Compound; Symmetry; System; Functional; Result
Cs2CrF2I4; I4/mmm; -; GGA-PBEsol; volume 36.8 Å^3/atom
Sc2ZnSb4; P-4m2; -; PET-MAD-S 1.6 (machine-learned potential); volume 24.1 Å^3/atom
4H-ZnS; P63mc; -3% uniaxial strain along [1-100], other dimensions held; PET-MAD-S 1.6 (machine-learned potential); "strain-induced change in total energy 6.937 meV atom⁻¹; uniaxial tensile stress (negative in compression) -3.849 GPa"
Pd2NiIn; P4/mmm; same cell size and shape as Pd2AuIn; MACE-MPA-0 (machine-learned potential); "Hill shear modulus 37.10 GPa; VRH Young's modulus 95.82 GPa; stiffness matrix element C11 119.1 GPa; stiffness matrix element C12 46.73 GPa; stiffness matrix element C13 63.50 GPa; stiffness matrix element C33 103.6 GPa"
MgB2GeO6; R-3; +4.5% shear strain between [1-100] and [0001]; DFT-LDA; calculated bandgap 4.48 eV
CBrN; Pmmn; -0.8% biaxial strain in the (010) plane; DD-r²SCANH; calculated smallest valence-to-conduction band gap at the same k-point 8.660 eV
MgZr4N5; Immm; -1.5% isotropic strain within the (001) plane; vdW-DF-C09; N(E) within ~0.2 eV of E_F 0.241 states/eV per atom
Ag2SiTe3; Cm; -; DFT-LDA; calculated bandgap 0.00 eV
Ge2Ga2Te5; P-3m1; -0.5% isotropic strain within the (0001) plane; r²SCAN+rVV10; volume 26.7 Å^3/atom
ZnMg5Se4Te2; P3m1; -; r²SCAN; calculated bandgap 1.35 eV
Fe6GaTl; P4/mmm; +1.5% biaxial strain in the (001) plane, other dimensions held; DFT-LDA; "N(E) within ~0.2 eV of E_F 0.526 states/eV per atom; spin polarization near E_F -28.86 %; maximum local spin moment 2.446 Bohr magnetons; MCA energy (positive for easy-axis anisotropy) 0.051 meV atom⁻¹; K_u 0.654 MJ/m³; orbital magnetic moment μ_L of the most magnetic species 0.075 Bohr magnetons"
BeCu2ZrS4; P1; -; PET-MAD-S 1.6 (machine-learned potential); volume 17.6 Å^3/atom